Cu(100) with 1.0 F/nm² on the terrace, etch step *CuF + *F → CuF2(g) (the Cu is an adatom, and takes F from the terrace), 1.01 nm² cell by transition-state theory on r2SCAN+rVV10 (remark: not checked against measurements; a higher saddle may lie on the way; the products lie above the transition state) => log10 of the rate constant of crossing the barrier in s⁻¹ (25 °C) 8.8, log10 of the rate constant of crossing the barrier in s⁻¹ (250 °C) 10.6, log10 of the rate constant of crossing the barrier in s⁻¹ (600 °C) 11.5
Si (Fd-3m), interstitial Zn at the 30° Shockley partial, Burgers vector 1/6⟨112⟩, line along ⟨110⟩, glide plane (111), core structure: glide set, with its core atoms paired along the line, one defect per 15.4 Å of line by HSE06 on r2SCAN geometries (remark: the same calculation in r2SCAN missed its lab check) => binding energy to the dislocation (positive if they attract, Fermi level at mid-gap, charge 0 at the core and +1 in the bulk) 1.37 eV, binding energy to the dislocation (positive if they attract, charge +1) 1.07 eV, binding energy to the dislocation (positive if they attract, charge 0) 1.54 eV
Sn_Ga + H near the interface of amorphous Al2O3 on amorphous InGa3Zn2O8, 0.7 Å into the amorphous InGa3Zn2O8 from interface 1 by HSE06 (remark: one site in one model; the glass itself may hold the carrier; an unsure charge correction; this method missed its lab check) => transition level above valence band of amorphous InGa3Zn2O8 (+2/0) 2.76 eV
gas-phase reaction Ge(NMe2)2(OH)2 → Ge(NMe2)2(OH) + OH by ωB97M-V//PBE0-D3(BJ) (remark: not checked against measurements) => bond dissociation enthalpy at 298 K 430.6 kJ/mol, Gibbs energy of reaction at 298 K and 1 bar 383 kJ/mol, Gibbs energy of reaction at 500 K and 1 bar 349 kJ/mol, Gibbs energy of reaction at 700 K and 1 bar 315 kJ/mol
tetragonal (P42/nmc) HfO2 with Pb on 9.38% of the cation sites and compensating vacancies on 4.69% of the O sites, stress-free, one quasi-random Hf29Pb3O61 cell by r2SCAN+rVV10 (remark: the tetragonal cell is distorted, and is tetragonal only on average) => effective coordination number of Pb 6.0, mean bond length of Pb 2.438 Å, effective coordination number of Hf 6.6, mean bond length of Hf 2.133 Å, effective coordination number of O 3.3, mean bond length of O 2.141 Å
amorphous InGaZnO4, In atom (bonded to 6 O; 2.52 Å from the defect) at an O vacancy holding two H (charge +2; as one H on metal and a hydroxyl; the missing O was bonded to 3 In and 1 Zn; nearest metals Zn at 1.7 Å, In at 2.2 Å, In at 2.3 Å, In at 2.5 Å and Zn at 3.0 Å) by LAK on r2SCAN geometries (remark: such values missed their lab check, which had only other elements; a learned potential made the glass) => quadrupole coupling C_Q of ¹¹⁵In -215 MHz
cubic BAs (F-43m), Ge on B's site by DD-RSH-CAM (remark: this charge state isn't settled) => distance from the Ge atom to its nearest neighbour, As (charge 0) 2.31 Å, displacement of the Ge atom from the lattice site (charge 0) 0.01 Å
hydroxylated monoclinic HfO2(-111) surface (2.3 terminal OH/nm², 2.3 bridging OH/nm²), Cl atom (bonded to Ti; one of 2 alike) of intact adsorbed TiCl4, coverage 0.76 per nm² by HSE06 ΔSCF on r2SCAN+rVV10 geometries (remark: its lab check passed, but had no case like this; a bond of the surface opens) => core-level Cl 2p3/2 binding energy (from the vacuum level of the adsorbate-free surface, calibrated to one measured line) 203.74 eV
cyclo[C(CHCH2)CHCHCHCHCH]_ad + O_ad → cyclo[C(CHCH)CHCHCHCHCH]_ad + OH_ad on the (0001) surface of Ru by rev-vdW-DF2 (remark: this method missed its lab check) => activation barrier from the separately adsorbed reactants 1.52 eV
aqueous Si(OH)3-CH(SiH3)2 + H2O reaction (Si–C cleavage, cluster model of SiC or SiCO), 3 further explicit waters, in pure water, associative path by B3LYP-D4/C-PCM (remark: this method missed its lab check) => Gibbs energy rise at 25 °C (between the two points that set ωB97M-V's barrier) 165.5 kJ/mol
beta-Si3N4 (P63/m), Y on Si's site, charge 0, spin 1/2, about Cs symmetry, nucleus: N with 2 Si at 1.73 Å and 1 Y at 2.17 Å, with the most spin by r2SCAN on HSE06 geometries => quadrupole coupling eQVzz/h of ¹⁴N 4.28 MHz, net spin on the atom (in its Voronoi cell) 0.615 electrons
Si4O5N2-on-silicon system with (001) substrate orientation, Si atom (bonded to 2 O at 1.63 to 1.64 Å, 1 N at 1.72 Å and 1 Si at 2.52 Å; 1.4 Å from the defect's centre; 3.7 Å into the amorphous Si4O5N2 from the interface) at an O vacancy (charge 0; 4.8 Å into the amorphous Si4O5N2 from the interface) in a stack by PBEsol ΔSCF on HSE06 geometries (remark: atoms' shifts narrowly missed their lab check; one small model of the interface; the frozen core made Si's shifts 12% too large in test molecules; includes this model's interface dipole) => core-level Si 2p binding-energy shift (relative to the mean line inside the Si without the defect) 2.70 eV, initial-state part of the Si 2p shift (relative to the mean line inside the Si without the defect) 1.25 eV, final-state (screening) part of the Si 2p shift (relative to the mean line inside the Si without the defect) 1.45 eV
hydroxylated (101) surface of α-cristobalite SiO2, 4.9 OH nm⁻², all single silanols, reaction O-Hf(C5H5)(NMe2)2* + H2O2 → O-Hf(C5H5)(NMe2)(OOH)* + HNMe2 (co-reactant's ligand exchange; following O-H* + HfCp(NMe2)3 → O-Hf(C5H5)(NMe2)2* + HNMe2; the grafted Hf is bonded to one O of the surface), 1.63 nm² cell by HSE06-D3(BJ)//r2SCAN+rVV10 (remark: r2SCAN+rVV10 missed its lab check on barriers; a barrierless path may exist) => activation barrier (from the adsorbed state) 0.40 eV, transition-state energy (relative to the separated reactants) -0.33 eV, reverse barrier (from the adsorbed products) 0.77 eV, overall barrier (largest rise from any state to a later one, desorption included) 0.54 eV
clean Co(0001) surface, reaction [C5H7O2]* + Hf(NMe2)4 → NMe2* + [C5H7O2]Hf(NMe2)3* (Hf(NMe2)4 = tetrakis(dimethylamido)hafnium) at a full inhibitor layer of acetylacetone (enol) (bound by Hacac → C5H7O2* + ½ H2; 2.7 per nm²), 1.47 nm² cell by rev-vdW-DF2//r2SCAN+rVV10 (remark: not checked against measurements; a higher saddle may lie on the way; an unconfirmed saddle) => transition-state energy (relative to the separated reactants) 2.06 eV, activation barrier (from the adsorbed state) 2.68 eV
F_O in amorphous In-Ga-Zn-O (In:Ga:Zn = 1:4:1), at an O site originally bonded to Ga at 1.81 Å, Ga at 1.93 Å, Ga at 1.94 Å, Fermi level at the conduction band minimum, against ½F2 and ½O2 by HSE06 (relaxed in HSE06) (remark: a learned potential made the glass; not checked against measurements; one site in one model; the ion has left its site, so it's more like an interstitial near a neutral vacancy) => formation energy (charge -1) 0.72 eV
4H-SiC, O–N complex (O_{i}–N_{C}), 4H polytype, charge -1, on the C site with 4 Si at 1.89 Å, atom: O with 3 Si at 1.69 to 1.77 Å, part of the defect by r2SCAN => Bader charge of O (ground state) -1.70 e
monoclinic (P21/c) HfO2 with Gd on 6.25% of the cation sites and compensating vacancies on 1.56% of the O sites, clamped to the polar phase's (001) plane at +3% biaxial strain, in its own lowest orientation, one quasi-random Hf30Gd2O63 cell by HSE06 on r2SCAN+rVV10 geometries (remark: not checked against measurements; 4f levels left out) => calculated band gap (counting any defect levels) 5.45 eV
WF6/hydroxylated β-Ga2O3(010) with terminal and bridging OH coverages of 5.8 and 5.8 nm⁻² respectively, coverage 0.73 per nm², intact by rev-vdW-DF2//r2SCAN+rVV10 (remark: not checked against measurements; at best metastable, as a reacted form is lower in r2SCAN+rVV10; a bond of the surface opens) => adsorption energy (negative if bound) -0.71 eV
CaBe2Ge2 (calcium beryllium germanide) (P4/nmm), r2SCAN structure by r2SCAN with spin–orbit coupling + Boltzmann transport with a constant mean free path (remark: the same calculation in r2SCAN missed its lab check; so anisotropic that a polycrystal's value can lie far from the mean) => apparent carrier density from the size of the mean Hall coefficient at 295 K 1.31 ×10²² cm⁻³, Hall mobility at 295 K per nm of mean free path 2.23 cm²/(V s)
amorphous In2O3, O atom (bonded to 4 In at 2.11 to 2.28 Å), defect-free, quenched sample 2 by LAK on r2SCAN geometries (remark: such values missed their lab check; a learned potential made the glass) => quadrupole coupling C_Q of ¹⁷O 1.82 MHz
gas-phase dissociation SbH(NHMe)2 → Sb(NHMe)2 + H by CCSD(T)//ωB97X-D3(BJ) (remark: not checked against measurements) => bond dissociation energy at 0 K 2.76 eV
the gas-phase reaction chd → cyclo[CH2CHCHCHCHCH] + H, chd: 1,3-cyclohexadiene by ωB97M-V//PBE0-D3(BJ) => reaction enthalpy at 298 K 312.2 kJ/mol
*AlClI2 → *AlClI + *I on the Al/Co-terminated CoAl(110) facet by optB88-vdW//rev-vdW-DF2 (remark: this method puts whole depositions too far uphill; an adsorbate has partly split; a bond is so stretched that an adsorbate may be little more than its pieces) => reaction energy (each species adsorbed separately) -0.47 eV
gas-phase dissociative ionization e⁻ + GaMeBr → GaMe + Br⁺ + 2 e⁻ by B2GP-PLYP-D3(BJ)//ωB97X-D3(BJ) (remark: not checked against measurements) => thermochemical threshold energy at 0 K 14.06 eV